First-principles data

We ran r2SCAN, against HSE06's band edges on interstitial H in AgCuBeSiTe4 in I-4 and found that its defect donor level below the conduction band edge is 0.60 eV, its acceptor level position above Ev is 0.15 eV, its energy separation between the deepest defect level and the nearest band edge is 0.15 eV and its formation energy of H_i⁺ at the VBM is 1.59 eV. We ran a hydrogen-like model (on r2SCAN's band mass) on a N vacancy (V_N) in rhombohedral Mg3AsN in R-3c (remark: a hydrogen-like estimate) and found that its defect donor level below the conduction band edge is 0.01 eV. We ran r2SCAN+rVV10, against HSE06's band edges on interstitial H (H_i) in orthorhombic GaAl3Sb4 in Pmn2_1 and found that its defect donor level below the conduction band edge is 0.99 eV, its acceptor level position above Ev is 0.35 eV, its energy separation between the deepest defect level and the nearest band edge is 0.35 eV and its formation energy of H_i⁺ at the VBM is 1.56 eV. We ran r2SCAN, against HSE06's band edges on interstitial H in BaCu2Te2 in Pnma and found that its defect donor level below the conduction band edge is 0.96 eV, its acceptor level position above Ev is 0.33 eV, its energy separation between the deepest defect level and the nearest band edge is 0.33 eV and its formation energy of H_i⁺ at the VBM is 1.47 eV. When interstitial H (H_i) in rhombohedral Pb3Ge2Se6 in R-3c is calculated with r2SCAN, against HSE06's band edges, the defect donor level below the conduction band edge is 0.18 eV, the acceptor level position above Ev is 1.16 eV, the energy separation between the deepest defect level and the nearest band edge is 0.18 eV and the defect formation energy of the +1 hydrogen interstitial at the valence band edge with respect to gaseous H2 is 0.24 eV. We ran r2SCAN, against HSE06's band edges on interstitial H (H_i) in tetragonal Be3CdPo4 in I-42m and found that its defect donor level below the conduction band edge is 1.28 eV, its acceptor level position above Ev is 0.33 eV, its energy separation between the deepest defect level and the nearest band edge is 0.33 eV and its formation energy of H_i⁺ at the VBM is 1.43 eV. We ran r2SCAN, against HSE06's band edges on interstitial H (H_i) in magnesium metagermanate ilmenite and found that its defect donor level below the conduction band edge is 0.98 eV, its energy separation between the deepest defect level and the nearest band edge is 0.98 eV and its defect formation energy of the +1 hydrogen interstitial at the valence band edge with respect to gaseous H2 is -2.02 eV. When interstitial H (H_i) in orthorhombic W3SeS5 in Cmc2_1 is calculated with r2SCAN+rVV10, against HSE06's band edges, the defect donor level below the conduction band edge is 0.36 eV, the acceptor level position above Ev is 1.14 eV, the energy separation between the deepest defect level and the nearest band edge is 0.36 eV and the formation energy of H_i⁺ at the VBM is 1.39 eV. When interstitial H (H_i) in orthorhombic CdBeTe2 in Pna2_1 is calculated with r2SCAN, against HSE06's band edges, the defect donor level below the conduction band edge is 1.73 eV, the acceptor level position above Ev is 0.95 eV, the energy separation between the deepest defect level and the nearest band edge is 0.95 eV and the formation energy of H_i⁺ at the VBM is 1.17 eV. We ran a hydrogen-like model (on r2SCAN+rVV10's band mass) on interstitial H (H_i) in hexagonal WMoSe2S2 in P-6m2 (remark: a hydrogen-like estimate) and found that its defect donor level below the conduction band edge is 0.07 eV and its energy separation between the deepest defect level and the nearest band edge is 0.07 eV. We ran r2SCAN, against HSE06's band edges on interstitial H in CaIn2P2 in R-3m and found that its defect donor level below the conduction band edge is 0.66 eV, its acceptor level position above Ev is 0.42 eV, its energy separation between the deepest defect level and the nearest band edge is 0.42 eV and its formation energy of H_i⁺ at the VBM is 1.43 eV. When Ge-site Ga (Ga_Ge) in beta-cristobalite-type germanium dioxide in I-42d is calculated with r2SCAN, against HSE06's band edges, the defect donor level below the conduction band edge is 4.70 eV. We ran r2SCAN, against HSE06's band edges on V on Be's site in BeSi2CN2 in Cmc21 and found that its defect donor level below the conduction band edge is 0.99 eV, its acceptor level position above Ev is 3.81 eV and its depth of the deepest energy level introduced by vanadium is 0.99 eV. We ran r2SCAN, against HSE06's band edges on Mg vacancy in Mg4Zn2As3N9 in Cmc21 and found that its defect donor level below the conduction band edge is 2.68 eV, its acceptor level position above Ev is 1.73 eV and its energy separation between the deepest defect level and the nearest band edge is 1.73 eV. We ran r2SCAN, against HSE06's band edges on interstitial Au in Be3(PO4)2 in Fdd2 and found that its defect donor level below the conduction band edge is 3.37 eV, its acceptor level position above Ev is 5.03 eV and its energy separation between the deepest defect level and the nearest band edge is 3.37 eV. When interstitial Cl in CdGeN2 in Pna21 is calculated with r2SCAN, against HSE06's band edges, the defect donor level below the conduction band edge is 0.20 eV and the energy separation between the deepest defect level and the nearest band edge is 0.20 eV. When interstitial H (H_i) in trigonal AlSiTe3 in P-31m is calculated with r2SCAN+rVV10, against HSE06's band edges, the defect donor level below the conduction band edge is 0.87 eV, the acceptor level position above Ev is 0.82 eV, the energy separation between the deepest defect level and the nearest band edge is 0.82 eV and the formation energy of H_i⁺ at the VBM is 0.82 eV. We ran r2SCAN+rVV10, against HSE06's band edges on interstitial H (H_i) in monoclinic Ge4Se3S in Pm and found that its defect donor level below the conduction band edge is 0.52 eV, its acceptor level position above Ev is 0.96 eV, its energy separation between the deepest defect level and the nearest band edge is 0.52 eV and its formation energy of H_i⁺ at the VBM is 0.60 eV. We ran r2SCAN, against HSE06's band edges on interstitial Ru (Ru_i) in orthorhombic Tm3AlO6 in Cmc2_1 (remark: 4f levels left out) and found that its defect donor level below the conduction band edge is 2.56 eV, its acceptor level position above Ev is 4.96 eV and its energy separation between the deepest defect level and the nearest band edge is 2.88 eV. We ran r2SCAN, against HSE06's band edges on O-site N (N_O) in tetragonal Tl4UO5 in I4/m and found that its defect donor level below the conduction band edge is 1.91 eV, its dopant acceptor ionisation energy from the valence-band edge is 0.57 eV and its energy separation between the deepest defect level and the nearest band edge is 0.57 eV. When S-site P (P_S) in monoclinic CdGa2S4 (cadmium thiogallate) in C2 is calculated with r2SCAN, against HSE06's band edges, the defect donor level below the conduction band edge is 2.09 eV, the acceptor level position above Ev is 1.32 eV, the energy separation between the deepest defect level and the nearest band edge is 1.32 eV, the defect-related photoluminescence (PL) peak energy is 1.04 eV and the classical capture barrier height in the configuration coordinate diagram is 0.48 eV. We ran a hydrogen-like model (on r2SCAN's band mass) on interstitial H (H_i) in tetragonal Hg2SnSiP4 in I-4 (remark: a hydrogen-like estimate) and found that its defect donor level below the conduction band edge is 0.00 eV and its energy separation between the deepest defect level and the nearest band edge is 0.00 eV. We ran r2SCAN, against HSE06's band edges on interstitial H (H_i) in monoclinic Cu3PSe2S2 in C2 and found that its defect donor level below the conduction band edge is 0.78 eV, its energy separation between the deepest defect level and the nearest band edge is 0.69 eV, its acceptor level position above Ev is 0.69 eV and its formation energy of H_i⁺ at the VBM is 1.09 eV. When interstitial H (H_i) in tetragonal Sr4Sb2O in I-42d is calculated with r2SCAN, against HSE06's band edges, the defect donor level below the conduction band edge is 0.57 eV, the energy separation between the deepest defect level and the nearest band edge is 0.56 eV, the acceptor level position above Ev is 0.56 eV and the formation energy of H_i⁺ at the VBM is 0.52 eV. When Sb-site Sn (Sn_Sb) in monoclinic CsSbSe2 in P2_1/c is calculated with r2SCAN, against HSE06's band edges, the defect donor level below the conduction band edge is 1.16 eV, the acceptor level position above Ev is 0.90 eV and the energy separation between the deepest defect level and the nearest band edge is 0.90 eV. We ran r2SCAN+rVV10, against HSE06's band edges on interstitial H (H_i) in triclinic ZrNb2Cl6 in P-1 and found that its defect donor level below the conduction band edge is 0.90 eV, its acceptor level position above Ev is 1.34 eV, its energy separation between the deepest defect level and the nearest band edge is 0.53 eV and its formation energy of H_i⁺ at the VBM is 0.21 eV. When I-site Te (Te_I) in tetragonal AgAlI4 in P-42c is calculated with r2SCAN+rVV10, against HSE06's band edges, the defect donor level below the conduction band edge is 3.44 eV, the acceptor level position above Ev is 1.79 eV, the energy separation between the deepest defect level and the nearest band edge is 1.79 eV, the peak position of the acceptor luminescence band is 1.67 eV and the classical capture barrier height in the configuration coordinate diagram is 1.53 eV. We ran r2SCAN, against HSE06's band edges on Ac-site vanadium in cubic Ac2GaAlO6 in Fm-3m and found that its defect donor level below the conduction band edge is 3.76 eV, its acceptor level position above Ev is 3.13 eV and its energy separation between the deepest defect level and the nearest band edge is 2.42 eV. We ran r2SCAN+rVV10, against HSE06's band edges on interstitial H (H_i) in kesterite copper zinc germanium selenide and found that its defect donor level below the conduction band edge is 0.36 eV, its acceptor level position above Ev is 0.73 eV, its energy separation between the deepest defect level and the nearest band edge is 0.36 eV and its formation energy of H_i⁺ at the VBM is 1.27 eV. When interstitial H in MgHgTe2 in I-42d is calculated with r2SCAN+rVV10, against HSE06's band edges, the defect donor level below the conduction band edge is 0.54 eV, the acceptor level position above Ev is 1.09 eV and the energy separation between the deepest defect level and the nearest band edge is 0.54 eV. When interstitial F (F_i) in orthorhombic GaTaO4 (gallium tantalate) in Pbcn is calculated with r2SCAN, against HSE06's band edges, the defect donor level below the conduction band edge is 2.24 eV, the acceptor level position above Ev is 2.39 eV and the energy separation between the deepest defect level and the nearest band edge is 2.24 eV. We ran r2SCAN, against HSE06's band edges on interstitial H (H_i) in tetragonal BeSiAs2 in P-4m2 and found that its defect donor level below the conduction band edge is 0.50 eV, its energy separation between the deepest defect level and the nearest band edge is 0.50 eV, its acceptor level position above Ev is 0.81 eV and its formation energy of H_i⁺ at the VBM is 1.35 eV.